First-principles data

1. SiH2I adsorbed on Si-terminated PtSi(011) (axes b < a < c) precovered with 5.1 F per nm², 1.58 nm² cell: rev-vdW-DF2 net adsorbate charge (Bader partitioning of the electron density) 0.48 e, Δφ on adsorption -0.37 eV, highest adsorbate normal-mode frequency (harmonic approximation) 2185 cm^-1
2. NH on the (100) surface of iridium: rev-vdW-DF2 net adsorbate charge (Bader partitioning of the electron density) -0.57 e, adsorption-induced work function shift Δφ for a surface area of 1.19 nm² per adsorbate -0.31 eV, highest adsorbate normal-mode frequency (harmonic approximation) 3354 cm^-1
3. Rh(EtCp)(chd) adsorbed on Rh(211) precovered with 1.1 (EtCp) per nm², 1.78 nm² cell, chd: 1,3-cyclohexadiene: rev-vdW-DF2 (remark: an adsorbate's ring lies on the surface, and has nearly left its metal) net adsorbate charge (Bader partitioning of the electron density) -0.30 e, Δφ on adsorption -0.46 eV, highest adsorbate normal-mode frequency (harmonic approximation) 3136 cm^-1
4. adsorbed SiH₃SiH₂SiH₂ on Si-terminated TaSi₂(101̄2) carrying 9.2 pre-adsorbed Cl per nm², surface cell area 1.53 nm²: rev-vdW-DF2 (remark: the surface itself rearranges; the layer rearranges into a higher form than its reference, and a lower one may exist; the layer has a lower arrangement that the search missed; may include a further rebuilding of the surface; the layer is metastable) net adsorbate charge (Bader partitioning of the electron density) -0.03 e, Δφ on adsorption -0.29 eV, highest adsorbate normal-mode frequency (harmonic approximation) 2193 cm^-1